Computed values

Formula; System; Theory; Distance from Al to its nearest bonded C neighbour [Å]; Maximum Al–C bond length [Å]; Aluminum–oxygen bond distance to the surface [Å]; Perpendicular height above the outermost heavy atom of the adsorbate-free substrate [Å]
(101) surface of α-cristobalite SiO2 with a single-silanol density of 4.9 nm⁻²; Al atom (bonded to 3 C, and to O of the surface) of intact adsorbed Al(iPr)3, areal coverage of 0.61 per square nanometer; r²SCAN+rVV10; 1.99; 2.01; 2.00; 1.8